Simulation summary

Si(001) with an overlayer of SiO₂ (model 3), Si atom (bonded to 1 O at 1.64 Å and 3 Si at 2.30 to 2.37 Å; bonded to the added O; 0.8 Å into the Si from the interface) at a Si dangling bond (backed by three Si, a centre of the Pb family) with added OH (charge 0; 0.3 Å into the Si from the interface) in a stack
functional: r2SCAN ΔSCF on HSE06 geometries
remark: atoms' shifts narrowly missed their lab check; one small model of the interface; includes a wider rearrangement of the stack; atoms move off their sites; the frozen core made Si's shifts 12% too large in test molecules
change in the same atom's Si 2p binding energy on introducing the defect: 0.55 eV